First-principles data

We ran DFT-PBEsol on Ca2Al2O5 [Fmmm] and found that its energy of formation is -3.1 eV per atom. As measured, Ca2Al2O5 (phase not stated) has a formation enthalpy of -704 kcal/mol (298 K).
We ran hybrid DFT (HSE06) on Sc$_{2}$SnS$_{4}$ [C2/m] and found that its energy of formation is -1.6 eV per atom.